Calculated properties

[r2SCAN] monoclinic Ag3Mg9Ca in C2/m: calcium 3d density of states at the Fermi energy per eV per calcium atom = 1.13, silver 4d density of states at the Fermi energy per eV per silver atom = 0.036